Task: estimate the binary-encounter-Bethe (BEB) theory on G0W0 levels//ωB97X-D3(BJ) result for gaseous NiI(NH2) (name: amidoiodonickel) (remark: not checked against measurements).
Answer: Maxwellian electron-impact ionization rate coefficient at Te = 2 eV 6.1e-16 m³/s, Maxwellian electron-impact ionization rate coefficient at Te = 3 eV 4.1e-15 m³/s, Maxwellian electron-impact ionization rate coefficient at Te = 5 eV 2.2e-14 m³/s and Maxwellian electron-impact ionization rate coefficient at Te = 10 eV 9.6e-14 m³/s

Task: estimate the binary-encounter-Bethe (BEB) theory on G0W0 levels//ωB97X-D3(BJ) result for gaseous BH(NH2)2 (name: diaminoborane) (remark: not checked against measurements).
Answer: Maxwellian electron-impact ionization rate coefficient at Te = 2 eV 1.9e-16 m³/s, Maxwellian electron-impact ionization rate coefficient at Te = 3 eV 1.6e-15 m³/s, Maxwellian electron-impact ionization rate coefficient at Te = 5 eV 1e-14 m³/s and Maxwellian electron-impact ionization rate coefficient at Te = 10 eV 5.3e-14 m³/s

Q: What does binary-encounter-Bethe (BEB) theory on G0W0 levels//ωB97X-D3(BJ) give for gaseous Hf(NH2)3(NMe2) (name: triamido(dimethylamido)hafnium) (remark: not checked against measurements)?
A: The Maxwellian electron-impact ionization rate coefficient at Te = 2 eV is 9.8e-16 m³/s, the Maxwellian electron-impact ionization rate coefficient at Te = 3 eV is 6.5e-15 m³/s, the Maxwellian electron-impact ionization rate coefficient at Te = 5 eV is 3.6e-14 m³/s and the Maxwellian electron-impact ionization rate coefficient at Te = 10 eV is 1.7e-13 m³/s.

Task: estimate the binary-encounter-Bethe (BEB) theory on G0W0 levels//ωB97X-D3(BJ) result for gaseous SF4Br (name: bromotetrafluorosulfur) (remark: not checked against measurements; a species has a lower, rearranged form).
Answer: Maxwellian electron-impact ionization rate coefficient at Te = 2 eV 9.4e-17 m³/s, Maxwellian electron-impact ionization rate coefficient at Te = 3 eV 1e-15 m³/s, Maxwellian electron-impact ionization rate coefficient at Te = 5 eV 8.9e-15 m³/s and Maxwellian electron-impact ionization rate coefficient at Te = 10 eV 5.7e-14 m³/s

Task: estimate the binary-encounter-Bethe (BEB) theory on G0W0 levels//ωB97X-D3(BJ) result for gaseous SF5 (name: sulfur pentafluoride) (remark: not checked against measurements).
Answer: Maxwellian electron-impact ionization rate coefficient at Te = 2 eV 2.1e-17 m³/s, Maxwellian electron-impact ionization rate coefficient at Te = 3 eV 3.1e-16 m³/s, Maxwellian electron-impact ionization rate coefficient at Te = 5 eV 3.7e-15 m³/s and Maxwellian electron-impact ionization rate coefficient at Te = 10 eV 3.1e-14 m³/s

Task: estimate the binary-encounter-Bethe (BEB) theory on G0W0 levels//ωB97X-D3(BJ) result for gaseous Ru(CO)4(py) (name: tetracarbonyl(pyridine)ruthenium) (remark: not checked against measurements).
Answer: Maxwellian electron-impact ionization rate coefficient at Te = 2 eV 1.4e-15 m³/s, Maxwellian electron-impact ionization rate coefficient at Te = 3 eV 8.1e-15 m³/s, Maxwellian electron-impact ionization rate coefficient at Te = 5 eV 4.4e-14 m³/s and Maxwellian electron-impact ionization rate coefficient at Te = 10 eV 2.1e-13 m³/s

Q: What does binary-encounter-Bethe (BEB) theory on G0W0 levels//ωB97X-D3(BJ) give for gaseous Hf(NMe2)2(OiPr) (name: bis(dimethylamido)(isopropoxo)hafnium) (remark: not checked against measurements)?
A: The Maxwellian electron-impact ionization rate coefficient at Te = 2 eV is 2.5e-15 m³/s, the Maxwellian electron-impact ionization rate coefficient at Te = 3 eV is 1.2e-14 m³/s, the Maxwellian electron-impact ionization rate coefficient at Te = 5 eV is 5.9e-14 m³/s and the Maxwellian electron-impact ionization rate coefficient at Te = 10 eV is 2.6e-13 m³/s.

Task: estimate the binary-encounter-Bethe (BEB) theory on G0W0 levels//ωB97X-D3(BJ) result for gaseous PbH4 (name: lead tetrahydride) (remark: not checked against measurements; too low, as an outer core shell is left out).
Answer: Maxwellian electron-impact ionization rate coefficient at Te = 2 eV 1.8e-16 m³/s, Maxwellian electron-impact ionization rate coefficient at Te = 3 eV 1.6e-15 m³/s, Maxwellian electron-impact ionization rate coefficient at Te = 5 eV 1.1e-14 m³/s and Maxwellian electron-impact ionization rate coefficient at Te = 10 eV 5.2e-14 m³/s

Q: What does binary-encounter-Bethe (BEB) theory on G0W0 levels//ωB97X-D3(BJ) give for gaseous Si2Br6 (name: hexabromodisilane) (remark: not checked against measurements)?
A: The Maxwellian electron-impact ionization rate coefficient at Te = 2 eV is 8.8e-16 m³/s, the Maxwellian electron-impact ionization rate coefficient at Te = 3 eV is 7.7e-15 m³/s, the Maxwellian electron-impact ionization rate coefficient at Te = 5 eV is 5e-14 m³/s and the Maxwellian electron-impact ionization rate coefficient at Te = 10 eV is 2.5e-13 m³/s.

Q: What does binary-encounter-Bethe (BEB) theory on G0W0 levels//ωB97X-D3(BJ) give for gaseous ZrOI2 (name: diiodooxozirconium) (remark: not checked against measurements)?
A: The Maxwellian electron-impact ionization rate coefficient at Te = 2 eV is 7.5e-16 m³/s, the Maxwellian electron-impact ionization rate coefficient at Te = 3 eV is 5.7e-15 m³/s, the Maxwellian electron-impact ionization rate coefficient at Te = 5 eV is 3.3e-14 m³/s and the Maxwellian electron-impact ionization rate coefficient at Te = 10 eV is 1.5e-13 m³/s.

Task: estimate the binary-encounter-Bethe (BEB) theory on G0W0 levels//ωB97X-D3(BJ) result for gaseous MgCp(OtBu) (name: (tert-butoxo)(cyclopentadienyl)magnesium) (remark: not checked against measurements).
Answer: Maxwellian electron-impact ionization rate coefficient at Te = 2 eV 8.9e-16 m³/s, Maxwellian electron-impact ionization rate coefficient at Te = 3 eV 6.5e-15 m³/s, Maxwellian electron-impact ionization rate coefficient at Te = 5 eV 4e-14 m³/s and Maxwellian electron-impact ionization rate coefficient at Te = 10 eV 2e-13 m³/s

Task: estimate the binary-encounter-Bethe (BEB) theory on G0W0 levels//ωB97X-D3(BJ) result for gaseous Zn(OAc)2 (name: bis(acetato)zinc) (remark: not checked against measurements).
Answer: Maxwellian electron-impact ionization rate coefficient at Te = 2 eV 1.9e-16 m³/s, Maxwellian electron-impact ionization rate coefficient at Te = 3 eV 2e-15 m³/s, Maxwellian electron-impact ionization rate coefficient at Te = 5 eV 1.6e-14 m³/s and Maxwellian electron-impact ionization rate coefficient at Te = 10 eV 9.7e-14 m³/s

Task: estimate the binary-encounter-Bethe (BEB) theory on G0W0 levels//ωB97X-D3(BJ) result for gaseous Ru(allyl)(CO) (name: (allyl)(carbonyl)ruthenium) (remark: not checked against measurements).
Answer: Maxwellian electron-impact ionization rate coefficient at Te = 2 eV 1.2e-15 m³/s, Maxwellian electron-impact ionization rate coefficient at Te = 3 eV 6.9e-15 m³/s, Maxwellian electron-impact ionization rate coefficient at Te = 5 eV 3.4e-14 m³/s and Maxwellian electron-impact ionization rate coefficient at Te = 10 eV 1.5e-13 m³/s

Q: What does binary-encounter-Bethe (BEB) theory on G0W0 levels//ωB97X-D3(BJ) give for gaseous Sn(hmds)2 (name: bis(bis(trimethylsilyl)amido)tin) (remark: not checked against measurements)?
A: The Maxwellian electron-impact ionization rate coefficient at Te = 2 eV is 1.9e-15 m³/s, the Maxwellian electron-impact ionization rate coefficient at Te = 3 eV is 1.4e-14 m³/s, the Maxwellian electron-impact ionization rate coefficient at Te = 5 eV is 9.1e-14 m³/s and the Maxwellian electron-impact ionization rate coefficient at Te = 10 eV is 4.6e-13 m³/s.

Q: What does binary-encounter-Bethe (BEB) theory on G0W0 levels//ωB97X-D3(BJ) give for gaseous WF5(OiPr) (name: pentafluoro(isopropoxo)tungsten) (remark: not checked against measurements)?
A: The Maxwellian electron-impact ionization rate coefficient at Te = 2 eV is 9e-17 m³/s, the Maxwellian electron-impact ionization rate coefficient at Te = 3 eV is 1.3e-15 m³/s, the Maxwellian electron-impact ionization rate coefficient at Te = 5 eV is 1.3e-14 m³/s and the Maxwellian electron-impact ionization rate coefficient at Te = 10 eV is 9.3e-14 m³/s.

Task: estimate the binary-encounter-Bethe (BEB) theory on G0W0 levels//ωB97X-D3(BJ) result for gaseous FeCpEt(CO)2 (name: dicarbonyl(cyclopentadienyl)(ethyl)iron) (remark: not checked against measurements).
Answer: Maxwellian electron-impact ionization rate coefficient at Te = 2 eV 8.9e-16 m³/s, Maxwellian electron-impact ionization rate coefficient at Te = 3 eV 6e-15 m³/s, Maxwellian electron-impact ionization rate coefficient at Te = 5 eV 3.6e-14 m³/s and Maxwellian electron-impact ionization rate coefficient at Te = 10 eV 1.8e-13 m³/s